Simulation summary

According to DFT-PBE, the cesium rubidium chloride Cs2RbCl3 in I4/mmm, no. 139 has a Hill-averaged shear modulus GH of 6.43 GPa, a Young's modulus (Voigt–Reuss–Hill average) of 16.50 GPa, an elastic stiffness c11 of 20.73 GPa, an elastic stiffness c12 of 12.18 GPa and an elastic stiffness c13 of 5.05 GPa.
According to DFT-r2SCAN, CuGeO2 in P4/nmm, no. 129 (remark: doubtful: it includes the strain energy of another functional's geometry) has an enthalpy of formation of -0.73 eV per atom.
According to revTPSS, B1 SiC has a mean density of states in a window of roughly ±0.2 eV centred on EF of 0.142 states/eV per atom.
At the DFT-PBEsol level, intermetallic PdRuCo8 in P2/m, no. 10 (under biaxial strain of -2% in the (010) plane) shows a theoretical energy band gap of 0.00 eV.
According to DFT-PBEsol, SnPbSSe in R3m, no. 160 (1 GPa) has a unit-cell parameter a of 4.165 Å, a lattice parameter c of 20.40 Å, a mass density of 7.102 g/cm^3, a nearest-neighbor distance averaged over all atoms of 2.908 Å, a shortest Sn nearest-neighbour distance of 2.866 Å and a maximum distance from Sn to its first-shell neighbors of 2.954 Å.
According to DFT-PBEsol, the yttrium aluminum nitride YAlN2 in P4/mmm, no. 123 has a harmonic mean of the directional hole effective masses of 0.229 m_0.
According to DFT-PBE, PbHfSi2N4O2 in P1, no. 1 has an average volume per atom of 14.8 A^3/atom.
At the revPBE level, a sheet of PtO2 shows a CBM depth below vacuum of 5.44 eV.